Simulation summary

The hydrogen-vacancy pair ($\mathrm{H_{i}}$–$\mathrm{Vac_{N}}$) in β-Si$_3$N$_4$ (on the N site with 3 Si neighbours at a mean 1.74 Å, net spin 1 μB at charge -1 and 0 μB at charge -2, in a metastable form at charge -2) was studied in DD-r2SCAN (remark: one charge is never the lowest (negative U); such values missed their lab check), where its vertical luminescence energy for conduction-band electron capture, initial defect charge -1 equals 1.10 eV, its vertical optical ionization energy, electron to the conduction band, initial charge state -2 equals 3.39 eV, its vertical photoluminescence energy for hole capture at charge -2 equals 3.56 eV and its vertical optical transition energy for hole ionization at q = -1 equals 5.85 eV.
the reaction Al(acac)I* → AlI* + acac* on Al/Cu-terminated θ-CuAl2(101) (acac: acetylacetonate) was studied in rev-vdW-DF2, where its Al-O bond length in the transition state (breaking bond) equals 2.61 angstrom, its imaginary frequency of the transition state (magnitude, rigid slab) equals 103 1/cm, its transition-state net Bader charge of the adsorbate equals -0.75 e and its ΔE$_{ZPE}$‡ for the forward reaction equals -0.04 eV.
Within PBEsol on HSE06 geometries, the silicon-silicon pair (SiY–SiY) in cubic Y$_2$O$_3$ in Ia$\bar{3}$ (charge +1, spin 1/2, on the Y site with 6 O at a mean 2.28 Å and the Y site with 6 O at a mean 2.28 Å, about C1 symmetry, nucleus: Y with 6 O at 2.25 to 2.81 Å, 3.82 Å from the atom with the most spin) (remark: hardly checked against measurements for such a metal; this charge is never the stable one; the orbital term is left out, and may be large; the isotropic part lacks core polarization) is found to have an isotropic part of the ⁸⁹Y hyperfine tensor of -63.6 MHz and an anisotropic ⁸⁹Y hyperfine parameter b (A∥ = a + 2b) of -4.57 MHz.
An O atom (bonded to 2 In, 1 Ga and 1 Zn; to 1 In, 1 Ga and 1 Zn without the defect; 3.75 Å from the defect) at an O vacancy holding one H (charge +1; as H on metal; the missing O was bonded to 1 Ga and 2 Zn; nearest metals Ga at 1.8 Å, Zn at 1.9 Å, Zn at 2.1 Å, Zn at 2.9 Å and Ga at 3.3 Å) in a-InGaZnO (In:Ga:Zn = 2:1:3) was studied in LAK on r2SCAN geometries (remark: such values missed their lab check; a learned potential made the glass), where its ¹⁷O quadrupole coupling C_Q (eQV_zz/h) equals 3.12 MHz.
Within r2SCAN+rVV10, an anatase cell of 16 TiO$_2$ units with neodymium replacing 1 of the titanium atoms and 1 H in the interstices (lowest arrangement found, stress-free, space group Pm) (remark: not checked against measurements) is found to have an effective number of nearest neighbors around Nd of 5.9, a largest Nd displacement magnitude u$_{max}$ from ideal positions of 0.04 angstrom, a largest O displacement magnitude u$_{max}$ from ideal positions of 0.68 angstrom, a mean H–X distance (X = bonded atom) of 0.971 angstrom, a minimum first-shell bond length R$_{min}$ of H of 0.971 angstrom and an effective number of nearest neighbors around H of 1.
Within r2SCAN+rVV10, the etch step F2(g) → 2 F (together on 1 Hf), with the surface's Hf-O and O-O formed, and O-Hf parted (F2 breaking its F-F bond) on clean a-HfO$_2$ (1.19 nm² cell) (remark: not checked against measurements; one patch of a glass that a learned potential made; other bonds change too) is found to have a reaction energy from the separated reactants to the product of -3.97 eV.
An In atom (with a share of the trapped electrons; neighbours O at 2.10, 2.18 and 2.40 Å; H at 2.11 Å; nearest metal In at 2.82 Å; 1.4 Å from the defect) at an O vacancy with one H 2.6 Å away (charge -1; as H on metal; the missing O was bonded to 2 In and 1 Ga; the metals nearest to the vacant site are In at 1.4 Å, In at 1.9 Å, Ga at 2.2 Å, In at 3.4 Å and In at 3.4 Å) in amorphous In-Ga oxide (In:Ga = 2:1) was studied in HSE06 on r2SCAN geometries (remark: such values missed their lab check, which had only other elements; a learned potential made the glass; metals trap two of the electrons, and in HSE06 such forms are almost never as stable as charge +1), where its quadrupole coupling constant C_Q of ¹¹⁵In equals -370 MHz and its electric-field-gradient (EFG) asymmetry η equals 0.52.
a 4-atom Re cluster on bare wurtzite ZnO(10-10) (unreacted with the surface) was studied in HSE06+D3(BJ)//r2SCAN+rVV10 (remark: the same calculation in r2SCAN+rVV10 missed its lab check; rests on an intact structure that is metastable against reacting with the surface; the program warned about an electronic state), where its heaped or upright form energy, taken relative to the flat-lying form equals 1.12 eV.
Within r2SCAN, Si on La's site in hexagonal La2O3 in P-3m1 (net spin 1 μB at charge 0 and 0 μB at charge -1, in a metastable form at charge 0) (remark: one charge is never the lowest (negative U); such values missed their lab check) is found to have an E(q = 0, R$_{eq}$ of q = -1) − E(q = 0, R$_{eq}$ of q = 0) of 1.28 eV, a Huang-Rhys parameter for charge state 0, from the relaxed geometry of charge state -1 of 36, an effective phonon energy at charge 0, 0/-1 configuration coordinate of 31 meV, an E(q = -1, R$_{eq}$ of q = 0) − E(q = -1, R$_{eq}$ of q = -1) of 1.19 eV, a Huang-Rhys parameter for charge state -1, from the relaxed geometry of charge state 0 of 32 and an effective phonon energy at charge -1, 0/-1 configuration coordinate of 32 meV.
Within HSE06 on r2SCAN geometries, an O atom (bonded to 1 In and 3 Zn; 3.32 Å from the defect) at interstitial H (charge +1; as a hydroxyl; nearest metals Zn at 2.4 Å, Zn at 2.5 Å, Zn at 2.7 Å, In at 2.8 Å and Zn at 3.0 Å) in amorphous ternary oxide containing indium and zinc in a mole ratio of 1 to 3 (remark: such values missed their lab check; a learned potential made the glass) is found to have a ¹⁷O quadrupole coupling C_Q (eQV_zz/h) of 2.22 MHz.
Within HSE06, Cl on O's site next to La on Zr's site in monoclinic ZrO2 in P21/c (charge +1, spin 1/2, on the O site with 3 Zr at a mean 2.09 Å, about C1 symmetry, nucleus: Zr with 6 O at 2.03 to 2.32 Å and 1 Cl at 2.49 Å, 2.32 Å from the atom with the most spin) (remark: this charge is never the stable one; the isotropic part is numerically unsure by about 3 MHz; the isotropic part lacks core polarization) is found to have an isotropic hyperfine parameter a for zirconium-91 of 7.67 MHz.
A bismuth atom occupying a selenium lattice site (BiSe) in monoclinic As$_2$Se$_3$ (on the 4e site with 2 As neighbours at a mean 2.45 Å) was studied in DD-RSH-CAM, where its Bi–As nearest-neighbour bond length for charge -1 equals 2.75 angstrom and its off-center distance of the Bi dopant, charge state -1 equals 0.49 angstrom.
the reaction Ru(C2H5)Cp(CO)2* → Ru(C2H5)(CO)2* + (Cp)* on Ru(10-15) precovered with 8.9 NH per nm² (1.69 nm² cell) was studied in harmonic transition-state theory on RPBE//rev-vdW-DF2 (remark: the barrier may be too high, as the path starts above the reactants' lowest state; only an estimate, as no saddle converged; may be too fast, as any rise to the separated fragments isn't counted; the reactant is unbound in this method, so this means little), where its decadic logarithm of the forward rate coefficient in s⁻¹ at 200 °C equals -4.3, its decadic logarithm of the forward rate coefficient in s⁻¹ at 300 °C equals -0.8 and its decadic logarithm of the forward rate coefficient in s⁻¹ at 400 °C equals 1.7.
Within transition-state theory with Eckart tunneling on PW6B95-D3(BJ)//ωB97X-D3(BJ), the gas-phase insertion MoH2(EtCp)2 + SiF2 → MoH(SiHF2)(EtCp)2 (remark: the same calculation in ωB97M-V missed its lab check on rates; part of the path wasn't followed, so the barrier may be higher; may be far slower at low pressure) is found to have a log10 rate constant (cm3 molecule-1 s-1, 100 °C, high-P limit) of -17.5, a log10 rate constant (cm3 molecule-1 s-1, 200 °C, high-P limit) of -17.0, a log10 rate constant (cm3 molecule-1 s-1, 300 °C, high-P limit) of -16.6 and a log10 rate constant (cm3 molecule-1 s-1, 400 °C, high-P limit) of -16.3.
Within r2SCAN+rVV10, a loss peak (mostly the O-H stretch of OH bonded to three Ti) in the infrared difference spectrum (after less before, reacting groups only, field normal to the surface, 20 cm-1 line width) of the step O-H* + MoO2Cl2 → O-MoO2Cl* + HCl on TiN(111) with a full layer of O on the sites of the next N layer and H on one O in three (0.9 nm² cell) (remark: such values missed their lab check in r2SCAN+rVV10; an idealized termination; the product may have lower forms) is found to have a band position (harmonic approximation) of 3779 1/cm.
*MoO$_2$Br$_2$ → *MoOBr$_2$ + *O on Mo(321) predosed with hydrogen to 10.8 atoms nm⁻² (1.11 nm² cell) was studied in optB88-vdW//rev-vdW-DF2 (remark: the same calculation in rev-vdW-DF2 missed its lab check on clean surfaces' barriers; it may split as it lands; a ligand has nearly left the adsorbed molecule; further bonds break past the saddle), where its energy barrier for the surface reaction from the adsorbed initial state equals 0.53 eV.
Si on Al's site next to a vacancy of O in rhombohedral LaAlO3 in R-3c (charge +1, atom: O with 1 Si at 1.83 Å, 1 Al at 1.99 Å and 4 La at 2.58 to 2.80 Å, 1.8 Å from the defect) was studied in r2SCAN, where its net Bader charge on O in the ground state equals -1.57 e and its Bader charge difference Δq of O (defective minus pristine crystal) equals -0.02 e.
An O atom (bonded to 4 Zn; 2.83 Å from the defect) at interstitial H (charge -1; as a hydroxyl; nearest metals Zn at 2.5 Å, Zn at 2.6 Å, In at 2.7 Å, In at 2.8 Å and In at 3.1 Å) in a-InGaZnO (In:Ga:Zn = 1:3:6) was studied in r2SCAN (remark: such values missed their lab check; a learned potential made the glass; metals trap two of the electrons, and in HSE06 such forms are almost never as stable as charge +1), where its ¹⁷O quadrupole coupling C_Q (eQV_zz/h) equals 0.75 MHz and its electric-field-gradient (EFG) asymmetry η equals 0.87.
Within r2SCAN on HSE06 geometries, the vanadium interstitial in Ge (at the measured lattice, charge +2, spin 3/2, about Td symmetry, nucleus: Ge with 4 Ge at 2.44 to 2.52 Å and 1 V at 2.58 Å, 2.58 Å from the atom with the most spin, mean of 4 alike) (remark: the isotropic part lacks core polarization) is found to have an isotropic ⁷³Ge hyperfine constant of 4.79 MHz and a ⁷³Ge anisotropic hf coupling A$_{aniso}$ (A∥ = A$_{iso}$ + 2A_aniso) of 0.20 MHz.
Within PBE0-D3(BJ)//ωB97X-D3(BJ), the gas-phase ligand exchange Mo((CH3)3CN)2(N(CH3)2)2 + SiH(CH3)3 → MoH((CH3)3CN)2(N(CH3)2) + Si(CH3)3(N(CH3)2) (remark: not checked against measurements) is found to have an activation enthalpy at 298 K relative to the separated reactants on the singlet surface of 56.6 kJ mol⁻¹.
Within HISS, a copper atom occupying a titanium lattice site (CuTi) in rutile (TiO$_2$) (net spin 3 μB at charge 0 and 2 μB at charge -1) (remark: the same atoms are lower as another defect; depends on the cell's size) is found to have a mass-weighted displacement ΔQ between charge states 0 and -1 of 3.12 amu^½ Å and a maximum atomic displacement between charge states 0 and -1 of 0.24 angstrom.
The reaction Mn(NMe3)* + 2 Cl* → Mn vacancy + MnCl2(NMe3)(g) at a top Mn atom (originally bonded to 5 Cl) on (10$\bar{1}$4) MnCl$_2$ (1.58 nm² cell) was studied in rev-vdW-DF2//r2SCAN+rVV10 (remark: not checked against measurements), where its energy required for desorption of the etch product equals 2.26 eV.
An In atom (with a share of the trapped electrons; neighbours O at 2.21, 2.24, 2.31 and 2.33 Å; nearest metal In at 3.16 Å; 3.2 Å from the defect) at interstitial H (charge -1; as a hydroxyl; nearest metals Zn at 2.2 Å, Zn at 2.4 Å, Zn at 2.5 Å, Zn at 2.5 Å and Zn at 2.6 Å) in amorphous ternary oxide containing indium and zinc in a mole ratio of 1 to 2 was studied in r2SCAN (remark: a learned potential made the glass; it may ionize in a larger cell; metals trap two of the electrons, and in HSE06 such forms are almost never as stable as charge +1; includes a lasting rearrangement of the glass), where its increase in s-electron count within the atomic sphere relative to the same atom without the defect equals 0.20.
Within PBEsol on r2SCAN geometries, interstitial Rh in amorphous Ta$_{36}$Si$_{14}$N$_{50}$ (relaxed from the largest voids, mean over sites) (remark: the same calculation in r2SCAN missed its lab check; a learned potential made the glass; the glass settled further at some sites; an estimate, as the glass settled further at some sites; single hops understate the barrier to diffusion) is found to have an E$_{sol}$ at the saddle point of the easiest hop, referenced to bulk Rh of 1.13 eV.